1. In4Te3S, two-dimensional structure: LDA (remark: doubtful: it includes the strain energy of another functional's geometry) mixing enthalpy ΔH_mix with respect to InS and InTe in the same 2D structure 7.181 meV atom⁻¹